a shorted capacitor of polar (Pca21) Hf0.5Zr0.5O2 (001) between Ti-ended TiN(111) electrodes (8 cation planes thick, ordered alloy, rock-salt TiN strained to fit the film, abrupt single-domain model, polarization counted from cubic fluorite, with Nb in place of all the outermost cations and 1/2 O added for each outermost cation at its top interface, polarized toward the top interface) was studied in r2SCAN+rVV10 (remark: not checked against measurements; the reference film became distorted at an interface), where its n-type Schottky barrier shift at the top interface with respect to the stoichiometric case equals 0.94 eV.